Computed values

PBE+D3 run on monoclinic ordered Ga1.5Al0.5O3 (Cm, no. 8) finished: hole mass (harmonic mean over directions) = 4.356 m_e
PBE run on HfNbN2 (P3m1), on the lattice of TiNbN2 finished: density of states within about 0.2 eV of the Fermi level = 0.640 states/eV per atom, mean Fermi velocity = 3.035 10⁵ m/s
PET-OMat-S (machine-learned potential) run on monoclinic CrTi2HfN4 (P2/m, no. 10), +0.8% biaxial strain in the (001) plane finished: volume = 10.1 Å³/atom
PBE run on rhombohedral RuRh (R-3m, no. 166) finished: volume = 13.9 Å³/atom